| Compound | Case | Method | Remark | Change in the ferromagnetic slab's spin magnetic moment on monolayer formation [μB per molecule] |
|---|---|---|---|---|
| bare Ni(111) | ordered monolayer of the carboxylic acid C9H18O2 (R-COOH → RCOO* + ½ H2, R = octyl), 4.81 molecules per nm², 1 per cell | optB88-vdW on rev-vdW-DF2 geometries | not checked against measurements; uncertain by about 0.2 μB | 0.2 |